formula & space group & system & method & remark & result \\
\hline
Cu-Al compound CuAl$_{2}$ & #140 & H$_{\mathrm{i}}$ diffusion, without tunneling correction, fastest diffusion direction [001] & PBEsol + harmonic transition-state theory on rescaled r2SCAN geometries and vibrations & not checked against measurements; in at least one functional the barrier is too small to resolve; rough, as the barrier is comparable to kT & log10 of the diffusivity in m²/s (100 °C) -7.3; log10 of the diffusivity in m²/s (400 °C) -7.3; log10 of the diffusivity in m²/s (800 °C) -7.3; activation energy of diffusion (Arrhenius slope at 400 °C) 0.00 eV; log10 of the diffusion prefactor D0 in m²/s (400 °C) -7.3 \\
Si(111) with a monolayer of H (one on each outermost Si atom) & - & etch step (*Si)Si(OH)3 + H2O(g) + H2O(g) → *SiH + H2O(g) + Si(OH)4(g) (H2O breaking the last Si-Si back bond, with a second H2O as the proton's relay; once the site has reacted with 2 H2O), cell area 1.15 nm² & RPBE//r2SCAN+rVV10 & not checked against measurements & co-adsorption energy of both molecules before reaction (negative if bound) -0.45 eV \\
bare non-crystalline InGaZnO$_{4}$ & - & Al atom (bonded to 3 C, and to O of the surface) of intact adsorbed AlEt3, adsorbate coverage of 0.86 per nm² & r2SCAN ΔSCF on r2SCAN+rVV10 geometries & its lab check passed, but had no case like this; one small patch, and a learned potential made the glass; its calibration, in a metal, may not carry over; at best metastable, as a reacted form is lower & core-level Al 2p3/2 binding energy (from the vacuum level of the adsorbate-free surface, calibrated to one measured line) 78.70 eV \\
polar orthorhombic (Pca21) Hf$_{0.5}$Zr$_{0.5}$O$_{2}$ with Ti on 6.25% of the cation sites & - & epitaxial constraint: polar phase (001), biaxial strain +1%, orientation of lowest energy for this phase, 1 SQS, Hf$_{15}$Zr$_{15}$Ti$_{2}$O$_{64}$ & r2SCAN+rVV10 & - & mean Bader charge of Ti 2.36 e; mean Bader charge of Hf 2.73 e; mean Bader charge of Zr 2.69 e; mean Bader charge of O -1.34 e \\
gaseous TMDSO & - & name: 1,1,3,3-tetramethyldisiloxane & PBE0-D3(BJ)//ωB97X-D3(BJ) & - & vertical ionization energy 9.67 eV; adiabatic ionization energy 9.22 eV \\
single-silanol-terminated (101) surface of α-cristobalite SiO$_{2}$ with a hydroxyl density of 4.9 nm⁻² & - & etch step (*O)2GeF2 + H2O(g) → (*O)GeF2(OH) + *OH (H2O breaking the Ge-O back bond; once the site has reacted with 1 HF; Ge in place of the reacting Si atom), cell area 1.63 nm² & HSE06-D3(BJ)//r2SCAN+rVV10 & - & calculated gap of the thin slab with its surface states (before the step) 7.48 eV; highest occupied level of the slab (before the step, relative to vacuum) -9.26 eV; lowest unoccupied level of the slab (before the step, relative to vacuum) -1.78 eV; calculated gap of the thin slab with its surface states (at the transition state) 7.34 eV; calculated gap of the thin slab with its surface states (with the products adsorbed) 7.32 eV \\
pristine Co(0001) & - & ordered monolayer of the alcohol C4H10O (R-OH → RO* + ½ H2, R = butyl), surface density 4.76 molecules per nm², 1 in each cell & rev-vdW-DF2 & this kind of calculation missed its lab check & monolayer thickness (from the uncoated surface's top atom to the molecules', not counting H) 5.5 Å \\
Ba$_{3}$Hf$_{2}$O$_{7}$ member of the Ruddlesden-Popper homologous series & - & I4/mmm, fully optimized at zero pressure, axes referred to the Ruddlesden-Popper aristotype, a ≤ b & PBEsol & - & lattice constant a 4.156 Å; lattice constant b 4.156 Å; lattice constant c 21.627 Å; volume per formula unit 186.81 Å³ \\
the gas-phase dissociative electron attachment e⁻ + HfF4(PH3) → HfF3(PH3)⁻ (as loosely held pieces) + F & - & - & r2SCAN-D4//ωB97X-D3(BJ) & not checked against measurements & thermochemical threshold energy at 0 K 6.16 eV \\
pristine Au(111) & - & ordered monolayer of the thiol C10H5F17S (R-SH → RS* + ½ H2, R = 1H,1H,2H,2H-perfluorodecyl), surface density 3.43 molecules per nm², 1 in each cell & rev-vdW-DF2 & this kind of calculation missed its lab check; without the metal adatoms that real thiolates bind; such changes were mostly too negative; without the herringbone reconstruction & change in work function on coating -0.13 eV \\
a-InGaZnO (In:Ga:Zn = 1:1:2) & - & In atom (neighbours O at 2.12, 2.14, 2.22, 2.28 and 2.32 Å; nearest metal Zn at 2.93 Å; 2.12 Å from the defect) with the most spin in its sphere at an O vacancy (charge +1; the missing O was bonded to 2 In and 2 Zn; nearest metals Zn at 2.0 Å, In at 2.1 Å, In at 2.3 Å, Zn at 2.5 Å and In at 3.2 Å) & r²SCAN & a learned potential made the glass; this form is never the stable one in HSE06 & net s spin on the atom (in its PAW sphere) 0.056 electrons; net p spin on the atom (in its PAW sphere) 0.037 electrons; net d spin on the atom (in its PAW sphere) 0.005 electrons \\
HF-induced scission of the B–O bond of the anionic complex [BF$_{2}$(OH)-OH]⁻ in the aqueous phase & - & 1 M etchant, +3 explicit H2O, dissociative route & r2SCAN-D4/SMD//B3LYP-D4 & this method missed its lab check; the change with temperature is unreliable; rough, as its top isn't a saddle & log10 of the Eyring rate per bond in s⁻¹ (80 °C, 1 mol/L of etchant) 3.7 \\